Crystal & Symmetry & Method & Remark & Result \\
\hline
Pb6S2SeTe3 & C2/m & r²SCAN0 & - & computed energy gap 1.79 eV \\
YMn2Sn2 & I4/mmm & DFT (PBEsol) & not the ground state & magnetic moment 0.92 μB/atom \\